PBEsol on r2SCAN geometries run on Si (space group Fd-3m), twin lamella three spacings thick on (111), both faces together (remark: not checked against measurements) finished: fault energy = 15.2 mJ/m²
optB88-vdW//r2SCAN+rVV10 run on amorphous Si3N4 surface with 4.3 NH2 nm⁻² and 4.3 NH nm⁻², reaction N-H* + MoO2Br2 → N-MoO2Br* + HBr at a full inhibitor layer of acetic acid (bound by AcOH + NH2* → C2H3O2* + NH3; 4.3 per nm²), surface cell area 1.16 nm² (remark: not checked against measurements; its edge-sharing tetrahedra may be unusually reactive; one patch of a glass that a learned potential made; the slab has a lower form) finished: transition-state energy (relative to the separated reactants) = 0.49 eV, activation barrier (from the adsorbed state) = 1.50 eV, shift of the transition-state energy by the inhibitor (inhibited less uninhibited surface, each at its best site) = 1.39 eV, reaction energy (from the separated reactants to the adsorbed products) = -0.07 eV, reaction energy (from the separated reactants to the separated products) = -0.08 eV
r2SCAN on r2SCAN+rVV10 geometries run on Li in place of Al at the 180° domain wall on (10-10) in wurtzite AlN, the zigzag inversion boundary IDB*, charge -2, one defect per 93 Å² of wall (remark: not checked against measurements; uncorrected for its images' field, which can attract the wall) finished: binding energy to the wall (positive if they attract) = 0.250 eV, size of its energy difference between the two domains = 0.000 eV
PBEsol run on Zr on a Ni site at the Σ9 (221)[1-10] symmetric tilt grain boundary of CsCl-structured NiAl, one solute per 0.74 nm² of boundary area (remark: not checked against measurements; a lower, rearranged form isn't counted; the cut leaves faces that lie above the crystal's plain ones) finished: Rice-Wang change in the work of separation per solute atom (negative if embrittling) (solute at its most stable site on either fracture surface) = -1.70 eV
rev-vdW-DF2//r2SCAN+rVV10 run on clean Mo(110), Mo(CO)6 adsorbed on a full inhibitor layer of trimethylamine (bound by NMe3 → C3H8N* + ½ H2; 3.3 per nm²), surface cell area 1.54 nm² (remark: not checked against measurements; it binds more strongly between the inhibitors) finished: molecular adsorption energy (negative if bound) = -0.44 eV
DD-PBE0 on HSE06 geometries run on baddeleyite-type hafnium oxide, silicon-vacancy pair (Si(Hf)–V(O)), charge +1, spin 1/2, on the O site with 3 Hf at a mean 2.08 Å, about C1 symmetry, nucleus: Hf with 7 O at 2.02 to 2.36 Å, 3.46 Å from the atom with the most spin (remark: hardly checked against measurements for such a metal; this charge is never the stable one; the orbital term is left out, and may be large; the isotropic part lacks core polarization) finished: isotropic ¹⁷⁷Hf hyperfine coupling a = 11.4 MHz, axial ¹⁷⁷Hf hyperfine coupling b (A∥ = a + 2b) = 0.31 MHz
ωB97M-V//PBE0-D3(BJ) run on gas-phase reaction Ni(MeCp)2 + H2O → Ni(MeCp)(OH) + MeCpH (remark: not checked against measurements; unsure, as CCSD(T) disagrees) finished: reaction enthalpy at 298 K = 93.4 kJ/mol, Gibbs energy of reaction at 298 K and 1 bar = 80 kJ/mol, Gibbs energy of reaction at 500 K and 1 bar = 70 kJ/mol, Gibbs energy of reaction at 700 K and 1 bar = 60 kJ/mol
DD-PBE0 on r2SCAN geometries run on extra K atom in porous OSG (SiCOH) with CH3:Si = 2:3, ground-state site in each structural model, averaged over models (remark: not checked against measurements; the glass is a bond-switching model; charge or spin leaves the guest in some cells) finished: transition level above valence band (+1/0) = 8.36 eV